- β-Ga2O3 (space group C2/m) doped with 3.2×10²¹ cm⁻³ Sb (8.33% substitution on the Ga sublattice), neutral impurity under periodic boundary conditions, site surrounded by 6 O, site-symmetry group m (C_s), cell held at the undoped r2SCAN lattice, without spin-orbit coupling: r2SCAN meta-GGA (remark: not checked against measurements) mean energy of the Sb p level in the conduction band (above the valence band edge) 6.62 eV, bottom of the Sb p level in the conduction band (above the valence band edge) 5.50 eV, top of the Sb p level in the conduction band (above the valence band edge) 8.08 eV, filling of the Sb p level in the conduction band 0.0 %, share on Sb of the Sb p level in the conduction band 32 %